First-principles data

Calculations on a neutral O interstitial in BaIr2 (P4332) (24-atom cell, Ir-rich) with PBEsol yield a defect formation enthalpy ΔHf of -1.86 eV.

Calculations on a neutral La-on-Pt antisite (next to 1 Ir and 6 La) in rhombohedral Co1 Ir1 La6 Pt2 (#146) (simulation box of 30 atoms) with AM05 yield an average DOS within approximately ±0.4 eV of the Fermi level of 0.938 states/eV per atom.